{"compound": "amorphous Ga2O3", "system": "O atom (bonded to 3 Ga; 3.03 Å from the defect) at an O vacancy holding one H (charge +1; as H on metal; the missing O was bonded to 3 Ga; nearest metals Ga at 1.8 Å, Ga at 2.0 Å, Ga at 2.3 Å, Ga at 3.1 Å and Ga at 3.2 Å)", "method": "LAK on r²SCAN geometries", "remark": "such values missed their lab check; a learned potential made the glass", "¹⁷O C_Q [MHz]": 5.32}
{"compound": "amorphous phase of In-Ga-Zn-O with 1:1:2 cation stoichiometry", "system": "O atom (bonded to 3 In; 3.86 Å from the defect) at interstitial H (charge +1; as a hydroxyl; nearest metals Zn at 2.3 Å, In at 2.5 Å, Zn at 2.6 Å, In at 2.7 Å and Zn at 3.2 Å)", "method": "HSE06 on r²SCAN geometries", "remark": "such values missed their lab check; a learned potential made the glass", "¹⁷O C_Q [MHz]": 5.67}
{"compound": "amorphous InGaZnO4 of low density (5.24 g/cm³)", "system": "O atom (bonded to 2 In and 1 Ga; 2.80 Å from the defect) at an O vacancy holding one H (charge -1; as H on metal; the missing O was bonded to 1 In, 1 Ga and 1 Zn; nearest metals Zn at 1.6 Å, Ga at 2.1 Å, In at 2.7 Å, In at 3.6 Å and In at 3.7 Å)", "method": "HSE06 on r²SCAN geometries", "remark": "such values missed their lab check; a learned potential made the glass; metals trap two of the electrons, and in HSE06 such forms are almost never as stable as charge +1; includes a lasting rearrangement of the glass", "¹⁷O C_Q [MHz]": 5.62}
{"compound": "amorphous In-Zn mixed oxide with a molar In-to-Zn ratio of 2:1", "system": "O atom (bonded to 3 In; 3.32 Å from the defect) at an O vacancy holding one H (charge -1; as H on metal; the missing O was bonded to 3 In; nearest metals In at 2.0 Å, In at 2.0 Å, In at 2.2 Å, In at 3.3 Å and In at 3.8 Å)", "method": "LAK on r²SCAN geometries", "remark": "such values missed their lab check; a learned potential made the glass; the structure isn't a minimum in HSE06; it may ionize in a larger cell; metals trap two of the electrons, and in HSE06 such forms are almost never as stable as charge +1; includes a lasting rearrangement of the glass", "¹⁷O C_Q [MHz]": 4.57}
{"compound": "amorphous phase of In-Ga-Zn-O with 4:2:3 cation stoichiometry", "system": "O atom (bonded to 2 In, 1 Ga and 1 Zn; 3.93 Å from the defect) at interstitial H (charge -1; as a hydroxyl; nearest metals Ga at 2.2 Å, Zn at 2.2 Å, Ga at 2.5 Å, Zn at 2.6 Å and In at 3.1 Å)", "method": "LAK on r²SCAN geometries", "remark": "such values missed their lab check; a learned potential made the glass; metals trap two of the electrons, and in HSE06 such forms are almost never as stable as charge +1; includes a lasting rearrangement of the glass", "¹⁷O C_Q [MHz]": -1.71}
{"compound": "amorphous phase of In-Ga-Zn-O with 3:1:2 cation stoichiometry", "system": "O atom (bonded to 4 In; 2.35 Å from the defect) at an O vacancy (charge 0; the missing O was bonded to 3 In and 1 Zn; nearest metals Zn at 1.5 Å, In at 2.0 Å, In at 2.4 Å, In at 2.7 Å and In at 3.4 Å)", "method": "HSE06 on r²SCAN geometries", "remark": "such values missed their lab check; a learned potential made the glass; includes a lasting rearrangement of the glass", "¹⁷O C_Q [MHz]": 2.01}
{"compound": "a-In2O3", "system": "O atom (bonded to 4 In at 2.12 to 2.26 Å), defect-free, quenched sample 1", "method": "DFT (r2SCAN)", "remark": "such values missed their lab check; a learned potential made the glass", "¹⁷O C_Q [MHz]": 3.97, "quadrupolar asymmetry parameter η_Q": 0.80}
{"compound": "amorphous phase of In-Ga-Zn-O with 1:3:2 cation stoichiometry", "system": "O atom (bonded to 1 In, 1 Ga and 2 Zn; 2.93 Å from the defect) at an O vacancy holding two H (charge +2; as one H on metal and a hydroxyl; the missing O was bonded to 1 Ga and 3 Zn; nearest metals Ga at 1.7 Å, Zn at 2.1 Å, Zn at 2.2 Å, Zn at 2.7 Å and Ga at 3.0 Å)", "method": "LAK on r²SCAN geometries", "remark": "such values missed their lab check; a learned potential made the glass; includes a lasting rearrangement of the glass", "¹⁷O C_Q [MHz]": -2.73}
{"compound": "amorphous phase of In-Ga-Zn-O with 3:1:1 cation stoichiometry", "system": "O atom (bonded to 3 In; 2.52 Å from the defect) at an O vacancy holding one H (charge -1; as H on metal; the missing O was bonded to 3 In and 1 Ga; nearest metals Ga at 1.4 Å, In at 2.0 Å, In at 2.5 Å, In at 3.6 Å and Ga at 3.9 Å)", "method": "HSE06 on r²SCAN geometries", "remark": "such values missed their lab check; a learned potential made the glass; metals trap two of the electrons, and in HSE06 such forms are almost never as stable as charge +1", "¹⁷O C_Q [MHz]": 4.94}
{"compound": "amorphous In-Ga-Zn oxide (In:Ga:Zn = 2:1:2)", "system": "O atom (bonded to 2 In and 1 Zn; 2.98 Å from the defect) at interstitial H (charge -1; as a hydroxyl; nearest metals Zn at 2.3 Å, Ga at 2.5 Å, Ga at 2.5 Å, Zn at 2.6 Å and Zn at 2.8 Å)", "method": "HSE06 on r²SCAN geometries", "remark": "such values missed their lab check; a learned potential made the glass; metals trap two of the electrons, and in HSE06 such forms are almost never as stable as charge +1", "¹⁷O C_Q [MHz]": 4.24}
{"compound": "amorphous phase of In-Ga-Zn-O with 1:2:1 cation stoichiometry", "system": "O atom (bonded to 2 Ga and 1 Zn; 3.75 Å from the defect) at interstitial H (charge +1; as a hydroxyl; nearest metals Ga at 2.4 Å, Ga at 2.4 Å, Ga at 2.7 Å, Ga at 2.8 Å and Ga at 3.2 Å)", "method": "DFT (r2SCAN)", "remark": "such values missed their lab check; a learned potential made the glass; includes a lasting rearrangement of the glass", "¹⁷O C_Q [MHz]": 2.86, "quadrupolar asymmetry parameter η_Q": 0.25}
{"compound": "amorphous In-Zn mixed oxide with a molar In-to-Zn ratio of 1:2", "system": "O atom (bonded to 2 In and 2 Zn at 1.99 to 2.14 Å), defect-free, quenched sample 2", "method": "HSE06 on r²SCAN geometries", "remark": "such values missed their lab check; a learned potential made the glass; the sign means little, as η is near 1", "¹⁷O C_Q [MHz]": 1.06}
{"compound": "amorphous In-Zn mixed oxide with a molar In-to-Zn ratio of 1:5", "system": "O atom (bonded to 1 In and 3 Zn; 3.40 Å from the defect) at an O vacancy (charge +2; the missing O was bonded to 2 In and 2 Zn; nearest metals In at 1.8 Å, Zn at 2.2 Å, Zn at 2.5 Å, In at 2.9 Å and Zn at 3.2 Å)", "method": "LAK on r²SCAN geometries", "remark": "such values missed their lab check; a learned potential made the glass", "¹⁷O C_Q [MHz]": 0.90}
{"compound": "amorphous In-Ga oxide (In:Ga = 2:1)", "system": "O atom (bonded to 2 In and 1 Ga; 3.04 Å from the defect) at an O vacancy (charge 0; the missing O was bonded to 2 In and 1 Ga; nearest metals In at 1.7 Å, In at 1.7 Å, Ga at 2.6 Å, Ga at 3.1 Å and Ga at 3.3 Å)", "method": "HSE06 on r²SCAN geometries", "remark": "such values missed their lab check; a learned potential made the glass; it may ionize in a larger cell", "¹⁷O C_Q [MHz]": 4.59}
{"compound": "amorphous Ga-Zn mixed oxide with a molar Ga-to-Zn ratio of 1:2", "system": "O atom (bonded to 1 Ga and 3 Zn; 3.79 Å from the defect) at interstitial H (charge -1; as H on metal; nearest metals Ga at 1.6 Å, Zn at 1.8 Å, Zn at 2.8 Å, Ga at 2.9 Å and Ga at 2.9 Å)", "method": "LAK on r²SCAN geometries", "remark": "such values missed their lab check; a learned potential made the glass; usually not the lowest form at this charge", "¹⁷O C_Q [MHz]": -2.21}
{"compound": "amorphous Ga-Zn mixed oxide with a molar Ga-to-Zn ratio of 2:1", "system": "O atom (bonded to 2 Ga and 1 Zn; 2.78 Å from the defect) at an O vacancy (charge +2; the missing O was bonded to 3 Ga; nearest metals Ga at 2.0 Å, Ga at 2.2 Å, Ga at 2.4 Å, Zn at 3.1 Å and Ga at 3.1 Å)", "method": "DFT (r2SCAN)", "remark": "such values missed their lab check; a learned potential made the glass", "¹⁷O C_Q [MHz]": 4.29, "quadrupolar asymmetry parameter η_Q": 0.58}
{"compound": "amorphous In-Zn mixed oxide with a molar In-to-Zn ratio of 1:3", "system": "O atom (bonded to 4 Zn at 1.92 to 2.01 Å), defect-free, quenched sample 1", "method": "LAK on r²SCAN geometries", "remark": "such values missed their lab check; a learned potential made the glass", "¹⁷O C_Q [MHz]": 1.57}
{"compound": "amorphous In-Ga mixed oxide with a molar In-to-Ga ratio of 1:1", "system": "O atom (bonded to 1 In and 2 Ga at 1.86 to 2.18 Å), defect-free, quenched sample 4", "method": "r²SCAN with semicore states", "remark": "such values missed their lab check; a learned potential made the glass", "¹⁷O C_Q [MHz]": 6.65}
{"compound": "amorphous Ga-Zn mixed oxide with a molar Ga-to-Zn ratio of 1:1", "system": "O atom (bonded to 2 Ga and 1 Zn at 1.87 to 1.92 Å), defect-free, quenched sample 2", "method": "DFT (r2SCAN)", "remark": "such values missed their lab check; a learned potential made the glass", "¹⁷O C_Q [MHz]": 4.42, "quadrupolar asymmetry parameter η_Q": 0.24}
{"compound": "amorphous In-Ga mixed oxide with a molar In-to-Ga ratio of 1:2", "system": "O atom (bonded to 3 Ga; 2.78 Å from the defect) at an O vacancy holding two H (charge +2; as one H on metal and a hydroxyl; the missing O was bonded to 4 Ga; nearest metals Ga at 1.8 Å, Ga at 2.0 Å, Ga at 2.2 Å, Ga at 2.2 Å and Ga at 3.3 Å)", "method": "LAK on r²SCAN geometries", "remark": "such values missed their lab check; a learned potential made the glass", "¹⁷O C_Q [MHz]": 5.96}
{"compound": "amorphous phase of In-Ga-Zn-O with 5:1:6 cation stoichiometry", "system": "O atom (bonded to 2 In and 2 Zn; 3.59 Å from the defect) at an O vacancy (charge +2; the missing O was bonded to 2 In and 2 Zn; nearest metals Zn at 2.0 Å, Zn at 2.4 Å, In at 2.4 Å, In at 2.7 Å and Zn at 3.0 Å)", "method": "HSE06 on r²SCAN geometries", "remark": "such values missed their lab check; a learned potential made the glass", "¹⁷O C_Q [MHz]": 2.63}
{"compound": "amorphous phase of In-Ga-Zn-O with 2:1:1 cation stoichiometry", "system": "O atom (bonded to 2 Ga and 2 Zn; 2.38 Å from the defect) at an O vacancy (charge 0; the missing O was bonded to 2 In, 1 Ga and 1 Zn; nearest metals Ga at 1.7 Å, In at 2.0 Å, In at 2.2 Å, Zn at 2.2 Å and Zn at 3.1 Å)", "method": "DFT (r2SCAN)", "remark": "such values missed their lab check; a learned potential made the glass; it may ionize in a larger cell", "¹⁷O C_Q [MHz]": 2.39, "quadrupolar asymmetry parameter η_Q": 0.73}
{"compound": "amorphous phase of In-Ga-Zn-O with 1:1:4 cation stoichiometry", "system": "O atom (bonded to 1 Ga and 3 Zn; 2.83 Å from the defect) at an O vacancy (charge +2; the missing O was bonded to 1 In and 3 Zn; nearest metals Zn at 1.9 Å, Zn at 2.1 Å, In at 2.2 Å, Zn at 2.5 Å and Zn at 3.6 Å)", "method": "HSE06 on r²SCAN geometries", "remark": "such values missed their lab check; a learned potential made the glass", "¹⁷O C_Q [MHz]": -4.14}
{"compound": "amorphous In-Ga mixed oxide with a molar In-to-Ga ratio of 1:5", "system": "O atom (bonded to 1 In and 2 Ga; 3.76 Å from the defect) at interstitial H (charge +1; as a hydroxyl; nearest metals Ga at 2.4 Å, Ga at 2.5 Å, In at 2.7 Å, Ga at 2.8 Å and Ga at 3.0 Å)", "method": "LAK on r²SCAN geometries", "remark": "such values missed their lab check; a learned potential made the glass", "¹⁷O C_Q [MHz]": 3.69}
{"compound": "amorphous In-Ga mixed oxide with a molar In-to-Ga ratio of 3:1", "system": "O atom (bonded to 4 In; 3.77 Å from the defect) at interstitial H (charge +1; as a hydroxyl; nearest metals In at 2.4 Å, Ga at 2.7 Å, In at 2.7 Å, In at 2.8 Å and In at 2.9 Å)", "method": "LAK on r²SCAN geometries", "remark": "such values missed their lab check; a learned potential made the glass", "¹⁷O C_Q [MHz]": 1.42}